Computed values

ωB97M-V//ωB97X-D3(BJ) predicts that dissociative electron attachment to gas-phase MoCl₄I yielding Cl⁻ and MoCl₃I (remark: not checked against measurements) has a 0 K thermochemical limit for the reaction of -1.85 eV. r2SCAN ΔSCF on r2SCAN+rVV10 geometries gives a surface N atom (bonded to H and 2 Si; 1.9 Å below the surface's top heavy atom; one of 9 alike) of β-Si3N4(0001) with 6.0 Cl and 6.0 NH per nm² (remark: its lab check passed, but had no case like this) a N 1s CEBE (vs. vacuum, calibrated to one measured line) of 403.12 eV, a N 1s binding energy shift relative to the substrate peak of 0.46 eV, an initial-state term of ΔEB(N 1s) relative to the substrate line of -0.02 eV and a N 1s final-state shift vs. the substrate line of 0.48 eV. a collision-limit estimate on ωB97M-V//PBE0-D3(BJ) with Lindemann falloff predicts that the gas-phase reaction MoCp2Cl2 → MoCp2Cl + Cl (remark: not checked against measurements) has a log10 of the upper-bound rate coefficient in s⁻¹ (300 °C, 100 Pa N₂ buffer gas) of -7.8. r2SCAN+rVV10//rev-vdW-DF2 predicts that Al(N(CH₃)₂)(acac)* → Al(acac)* + N(CH₃)₂* on the Al/Sc-terminated Al₃Sc(111) surface (acac: acetylacetonate) (remark: this method puts whole depositions too far uphill) has a ΔE of reaction with adsorbates at infinite separation of 0.58 eV. optB88-vdW//r2SCAN+rVV10 gives MoO2Cl2 adsorbed on a full inhibitor layer of acetic acid (bound by AcOH → C2H3O2* + ½ H2; 6.7 per nm²), less one molecule per cell, on bare (111) face of copper (simulation cell cross-section 1.48 nm²) (remark: not checked against measurements; it binds more strongly between the inhibitors) an adsorption energy for molecular (undissociated) adsorption, negative if favourable of -0.70 eV. r²SCAN predicts that an In atom (neighbours O at 2.07, 2.13, 2.14, 2.16 and 2.31 Å; nearest metal Zn at 3.04 Å; 4.37 Å from the defect) at an O vacancy (charge +1; the missing O was bonded to 3 Zn; nearest metals Zn at 1.7 Å, Zn at 1.8 Å, Zn at 2.1 Å, Zn at 2.9 Å and Zn at 3.2 Å) in a-In-Zn-O (cation ratio In:Zn = 1:2) (remark: a learned potential made the glass; it may ionize in a larger cell; this form is never the stable one in HSE06) has a s-orbital spin population in the atom's PAW sphere of 0.003 electrons, a p-projected spin density integrated over the atomic PAW sphere of 0.001 electrons and a local d spin magnetization in the PAW sphere of 0.000 electrons. optB88-vdW//rev-vdW-DF2 predicts that Ti(C6H6)2 adsorbed on Al-terminated γ-TiAl(110) (remark: the same calculation in rev-vdW-DF2 missed its lab check on binding energies) has a ΔG_ads (harmonic approximation, 200 °C, 10 Pa) of 0.45 eV, a ΔG_ads (harmonic approximation, 300 °C, 10 Pa) of 0.70 eV and a ΔG_ads (harmonic approximation, 400 °C, 10 Pa) of 0.95 eV. transition-state theory on rev-vdW-DF2//r2SCAN+rVV10 gives Mo(CO)6 adsorbed on non-crystalline SiO₂ with 4.1 surface OH groups per square nanometer (cell footprint 1.45 nm², gas pressure set to 10 Pa) (remark: not checked against measurements; one patch of a glass that a learned potential made; the slab has a lower form) a log10 of the equilibrium site occupancy (fraction of sites) by the intact molecule at 250 °C, neglecting reactions of -8.4. RPBE//r2SCAN+rVV10 predicts that the reaction GeH4(g) → GeH3* + H* (dissociative adsorption) at the two atoms of one dimer (bare Si and bare Si) on clean Si(001)-2×1 with +1.5% in-plane biaxial strain (periodic surface cell, 2.44 nm²) (remark: r2SCAN+rVV10 missed its lab check on barriers) has a surface reaction barrier from the adsorbed reactant, E_act of 0.18 eV, an apparent activation energy (TS relative to the separated reactants) of 0.25 eV, a backward reaction barrier of 2.07 eV and an energetic span of the reaction path (largest rise from any state to a later one) of 0.25 eV. optB88-vdW//rev-vdW-DF2 gives Mo(CH3C(CH2)(CH3)N)((CH3)3CN)(N(CH3)2)2 adsorbed on Mo(321) (remark: the same calculation in rev-vdW-DF2 missed its lab check; some starts fell apart, so it may be short-lived) a formation energy w.r.t. Mo(s) + CH₄(g) + NH₃(g) + H₂(g) of 5.13 eV. HSE06 predicts that hydrogen interstitial near the interface of nitrided SiO₂ on polar 4H-SiC surfaces (3.5 Å into the a-SiO₂ film from interface 1 (Si-polar 4H-SiC(0001) in contact with nitrided SiO₂), 1-fold O-coordinated at charge +1, 1-fold Si-coordinated at charge -1) (remark: one site in one model) has a total spin magnetisation in charge state -1 of 0.00 μ_B, a shortest interatomic distance from the H atom to a bonded neighbour, Si, charge state -1 of 1.51 Å and an atomic charge of H in the intrinsic atomic orbital basis, charge state -1 of -0.25 e. GGA-PBEsol predicts that Be/Si co-substituted wurtzite AlN with cation-site fractions of 12.5% Be and 12.5% Si (cell and ions relaxed to zero stress, one Al₃₆Be₆Si₆N₄₈ SQS cell, single ferroelectric domain) (remark: not checked against measurements) has an e33 of 1.40 C/m2, an e31 of -0.56 C/m2, an e15 of -0.30 C/m2 and a piezoelectric modulus e31,f of a laterally clamped film of -0.98 C/m2. r²SCAN gives a Si_Hf-Fᵢ pair in m-HfO₂ (charge -1, C1 symmetry, atom: the defect's F, with 1 Si and 7 O as neighbours) an Einstein frequency along the stiffest axis (all other atoms fixed) of 817 cm-1, a single-atom vibrational frequency along the axis of intermediate stiffness with all other atoms frozen of 368 cm-1 and a ν̃_E (softest axis, all other atoms fixed) of 360 cm-1. r2SCAN ΔSCF predicts that an As_N-Gaᵢ pair in GaN (charge +3, atom: N with 5 Ga at 1.98 to 2.11 Å, 2.0 Å from the defect) (remark: such values missed their lab check) has a N 1s core-level binding energy shift from the defect-free crystal of 1.75 eV, a N 1s initial-state CLS vs. defect-free bulk of 1.99 eV and a ΔEB(N 1s) due to final-state effects (vs. the pristine host) of -0.24 eV. r²SCAN gives an O atom (bonded to 3 In and 1 Zn; 2.87 Å from the defect) at interstitial H (charge +1; as a hydroxyl; nearest metals Ga at 2.3 Å, Zn at 2.5 Å, In at 2.7 Å, Ga at 2.7 Å and Zn at 2.8 Å) in a-InGaZnO (In:Ga:Zn = 2:1:1) (remark: such values missed their lab check; a learned potential made the glass) a ¹⁷O quadrupole coupling C_Q (eQV_zz/h) of 2.43 MHz and an asymmetry parameter η of the electric field gradient tensor of 0.38. ωB97M-V with measured sublimation enthalpies and rev-vdW-DF2's formation energy of the solid predicts that the reaction Ni(CH2CHCH2)Cp(g) + 5 Al(CH3)3(g) → NiAl3(s) + 2 AlCp(g) + 13/2 C2H2(g) + 16 H2(g) (remark: this method missed its lab check) has a ΔHr at 298 K of 19.18 eV.